First-principles data

Within DFT (r2SCAN), F solute at the Σ9(221)[1-10] STGB in fcc Rh (Γ = 1/0.87 atoms/nm²) (remark: not checked against measurements; the host has moments that may be an artifact) is found to have a surface segregation energy from a substitutional site in bulk Rh, solute at its most stable site on either fracture surface (negative if bound) of -4.03 eV. Within DFT (r2SCAN), P at the Rh/TaN coincidence phase boundary, (111) plane of Rh against the Ta-terminated (0001) plane of WC-type TaN (area per solute 1.00 nm², supercell with 16:13 surface cells, rotation angle 13.9°, in-plane strains in TaN of 1.5% and 1.5%) (remark: not checked against measurements; an idealized interface, with no sites tried inside the TaN; the host has moments that may be an artifact; the conductor would break within itself first) is found to have a surface segregation energy, substitutional solute in bulk Rh to the Rh fracture surface, negative if bound of -1.89 eV. Within DFT (r2SCAN), Cu at the coincidence interface of Rh(111) with N-terminated TiN(111) (one solute atom per 1.00 nm², matched at 16:13 surface cells, rotated by 13.9°, TiN strained by -0.4% and -0.4%) (remark: not checked against measurements; an idealized interface, with no sites tried inside the TiN; the host has moments that may be an artifact) is found to have a free-surface segregation energy of a solute from a substitutional site in bulk Rh to the TiN fracture surface (negative if bound) of -0.34 eV. F segregated to the coincidence interface between Rh(111) and N-terminated wurtzite AlN(000-1) (area per solute 0.75 nm², supercell with 4:3 surface cells, rotation angle 30°, in-plane strains in AlN of -0.1% and -0.1%) was studied in DFT (r2SCAN) (remark: not checked against measurements; an idealized interface, with no sites tried inside the AlN; a lower, rearranged form isn't counted; a lower, rearranged form on a fracture surface isn't counted), where its surface segregation energy, substitutional solute in bulk Rh to the Rh fracture surface, negative if bound equals -3.71 eV. P at the coincidence heterointerface of Rh(111) on Si-terminated 3C-SiC(111) (area per solute 0.75 nm², supercell with 4:3 surface cells, rotation angle 30°, in-plane strains in SiC of 0.7% and 0.7%) was studied in DFT (r2SCAN) (remark: not checked against measurements; an idealized interface, with no sites tried inside the SiC; the conductor would break within itself first; includes a transfer of charge that parted faces wouldn't have), where its free-surface segregation energy of a solute from a substitutional site in bulk Rh to the SiC fracture surface (negative if bound) equals -1.68 eV. Ni at the Rh(111)/α-Al2O3(0001) coincidence interface with Al-terminated α-Al2O3 (area per solute 0.75 nm², supercell with 3:1 surface cells, rotation angle 30°, in-plane strains in Al2O3 of -2.2% and -2.2%) was studied in DFT (r2SCAN) (remark: not checked against measurements; an idealized interface, with no sites tried inside the Al2O3; the cell's two interfaces act on each other across the thin layer; the host has moments that may be an artifact), where its surface segregation energy, substitutional solute in bulk Rh to the Rh fracture surface, negative if bound equals -0.22 eV.